Compound; Case; Method; Remark; Log10 of the reaction probability per collision from the gas (300 °C, if the layer doesn't block it)
loss of one H atom from adsorbed BH₃ to the Ir(111) surface, leaving BH₂* and H*, at a chlorine precoverage of 7.8 atoms per nm²; periodic surface cell of 1.03 square nanometres; harmonic transition-state theory on r2SCAN+rVV10//rev-vdW-DF2; "the same calculation in rev-vdW-DF2 missed its lab check on clean surfaces' barriers; the search may have missed a lower arrangement of the layer; any barrier to entering the layer is left out; the saddle is mainly another motion than the bond's breaking; further bonds break past the saddle"; 0.0